DFT results

We ran DFT (PBEsol) on Au₃PdTh₂ (P-6m2, No. 187) and found that its N(E) within ~0.2 eV of EF is 0.776 states/eV per atom.
When ZnTe (F-43m) is measured, the band gap is 2.25 eV (zinc blende). When ZnTe (F-43m) is calculated with PBE0@PBE, the calculated lowest direct band-gap energy E_dir is 2.975 eV.
When GaAlNP (Pm, No. 6) (under +1.5% shear between [001] and [100]) is calculated with DFT (PBE), the min. optical phonon freq. at Γ (imag. as negative) is 59.08 cm⁻¹.
We ran r2SCAN meta-GGA on TaHf (P-3m1, No. 164) and found that its D_calc is 14.79 g/cm^3, its average nearest-neighbor distance ⟨dNN⟩ is 3.027 Å, its lattice parameter a is 3.027 Å, its c is 10.17 Å and its avg. NN distance at the Hf site (12 neighbors) is 3.071 Å.